Simulation summary

* monoclinic ordered Al0.5Ga0.5BiS2 in C2/m: MACE-MPA-0 (machine-learned potential) formation energy -0.59 eV per atom